We ran r2SCAN+rVV10 on CuInP2S6 (monolayer, structure type CuInP2S6) (second-lowest form kept from a search in a 1×2 cell, on the polar form's lattice, space group P1) (remark: not checked against measurements; only roughly relaxed, and may have returned to the polar or another known form) and found that its energy measured from the polar state is 107.00 meV per 10-atom cell, its magnitude of the electrostatic potential step across it is 0.250 V and its separation of the two outermost atomic planes is 3.62 Å.